Computed values

hydroxylated (-111) face of monoclinic-phase HfO<sub>2</sub> bearing 2.3 terminal and 2.3 bridging OH groups per square nanometer, surface Hf atom (bonded to 6 O, and to O of the adsorbate; 1.6 Å below the adsorbate-free surface's top heavy atom; one of 2 alike) beside the adsorbed product of the step O-H* + Si(nPr)(OMe)3 → O-Si(nPr)(OMe)2* + MeOH, θ = 0.76 nm⁻² by PBEsol ΔSCF on r2SCAN+rVV10 geometries (remark: its lab check passed, but had no case like this; its calibration, in a metal, may not carry over; the product may have lower forms; less sure for a transition metal in a compound) → core-level Hf 4f7/2 binding energy (from the vacuum level of the adsorbate-free surface, calibrated to one measured line) 21.10 eV